Computed values

- RuSi (ruthenium monosilicide) (space group Pm-3m), vacancy-assisted Zn migration, Si-site species + V_Si pair, chemical-potential range cut off by elemental precipitation or spontaneous vacancies, stability against other compounds not imposed: RPBE on r2SCAN geometries (remark: the same calculation in r2SCAN missed its lab check; may not be converged with the cell's size; diffusion in real samples may be far faster) Ru-rich activation energy for diffusion via equilibrium vacancies 1.95 eV, Si-rich activation energy for diffusion via equilibrium vacancies 2.42 eV